First-principles data

DFT (r2SCAN) run on triclinic SrCu2BiF8 [P-1], at the lattice parameters of SrAg2BiF8 finished: calculated band gap = 0.00 eV